DFT results

wurtzite AlN (space group P6_3mc, #186), substitutional molybdenum impurity at the aluminum site (MoAl), charge -1, spin 2, about C1 symmetry, nucleus: N with 3 Al at 1.82 to 1.84 Å and 1 Mo at 2.18 Å, 2.18 Å from the atom with the most spin | PBEsol on HSE06 geometries (remark: the sign means little, as η is near 1) | ¹⁴N quadrupole coupling constant e²qQ/h: 0.37 MHz
wurtzite GaN, scandium–vacancy defect pair (ScGa–VGa), charge -2, spin 1/2, about C1 symmetry, nucleus: N with 4 Ga at 1.95 to 1.96 Å, 2.97 Å from the atom with the most spin, the lower in isotropic coupling's size of 2 such | r²SCAN on HSE06 geometries | ¹⁴N quadrupole coupling constant e²qQ/h: 0.04 MHz | net unpaired spin inside the atomic Voronoi polyhedron: 0.040 electrons